La$_{2}$CoNiO$_{6}$ (space group R$\bar{3}$, #148)
functional: BLYP
total magnetic moment per atom: 0.26 μB/atom

AlFeO$_{3}$ (space group Amm2, #38)
functional: mBEEF
remark: not the ground state
total magnetic moment per atom: 1.00 μB/atom
expt.: AlFeO3 (orthorhombic, Pna21): saturation moment per atom 0.08 μB (powder, approximate, spontaneous magnetization per Fe)

AcCuTeO$_{6}$ (space group P312, #149), +2.4% shear deformation between [11$\bar{2}$0] and [0001]
functional: PBEsol0
total magnetic moment per atom: 0.22 μB/atom

copper(II) metasilicate (space group Pmma, #51), (001) in-plane biaxial strain of +0.5%
functional: rVV10
remark: not the ground state
total magnetic moment per atom: 0.20 μB/atom

ordered MnS$_{0.25}$Te$_{0.75}$ (space group R3m, #160), lattice parameters set to Zn$_{4}$STe$_{3}$ values
functional: r²SCAN
total magnetic moment per atom: 2.48 μB/atom

HfFe4Pd (space group F-43m), +6.75% shear strain between [110] and [001]
functional: PBEsol+SOC
total magnetic moment per atom: 1.41 μB/atom

MnFe$_{2}$Ge$_{3}$ (space group Cmmm, #65)
functional: GGA-PBEsol
total magnetic moment per atom: 0.76 μB/atom

CaTiF$_{5}$ (space group C2/c, #15)
functional: LDA
total magnetic moment per atom: 0.14 μB/atom

FeTl3 (space group P42/mnm)
functional: LDA
total magnetic moment per atom: 0.62 μB/atom

Sc3NiIn2 (space group P4/mmm)
functional: r2SCAN+rVV10
total magnetic moment per atom: 0.10 μB/atom

CrAu$_{4}$ (space group C2/m, #12), +4.5% (001) biaxial strain, out-of-plane dimension fixed
functional: HISS
total magnetic moment per atom: 0.00 μB/atom

Co4AlIn2Ge (space group Pmmm), +3% biaxial strain in the (001) plane
functional: optB88-vdW
total magnetic moment per atom: 0.25 μB/atom

Ca$_{2}$MnN$_{2}$ (space group C2/m, #12)
functional: LDA
remark: not the ground state
total magnetic moment per atom: 0.18 μB/atom

CmCo$_{2}$ (space group Fd$\bar{3}$m, #227)
functional: r²SCAN
remark: not the ground state
total magnetic moment per atom: 2.98 μB/atom

AgFeSb (space group P4/nmm, #129)
functional: PBEsol+SOC
total magnetic moment per atom: 0.81 μB/atom

Fe$_{2}$CoIr$_{6}$ (space group P$\bar{3}$1m, #162)
functional: GGA-PBEsol
total magnetic moment per atom: 0.71 μB/atom

Cu$_{2}$NiSiO$_{4}$ (space group P2/m, #10), uniaxial strain ε = -0.8% along [001]
functional: HSE
total magnetic moment per atom: 0.25 μB/atom

Fe$_{3}$InAl$_{2}$ (space group P4/mmm, #123)
functional: PBEsol+SOC
total magnetic moment per atom: 0.68 μB/atom

FeIr$_{2}$Rh (space group I$\bar{4}$m2, #119)
functional: mBEEF
total magnetic moment per atom: 0.87 μB/atom

Ba$_{2}$CuNiO$_{4}$ (space group C2/m, #12), (001) in-plane biaxial strain of -3%
functional: r2SCAN+rVV10
total magnetic moment per atom: 0.12 μB/atom

TiWS$_{2}$Te$_{2}$ (space group P$\bar{6}$m2, #187)
functional: optB88-vdW
remark: doubtful: the cells may be in different spin or electronic states, so their differences needn't come from the stated change
total magnetic moment per atom: 0.03 μB/atom

1T-VSe2 (space group P-3m1), +1.6% biaxial strain in the (0001) plane
functional: SCAN
total magnetic moment per atom: 0.35 μB/atom

Fe$_{2}$Ni$_{3}$ (space group I4/mmm, #139)
functional: r²SCAN
total magnetic moment per atom: 1.53 μB/atom
expt.: Fe0.4Ni0.6 (alloy, Fm-3m): saturation moment per atom 1.45 μB

FePdPt$_{2}$ (space group P4/mmm, #123), uniaxial strain ε = -0.75% along [110]
functional: GGA-PBEsol
total magnetic moment per atom: 1.06 μB/atom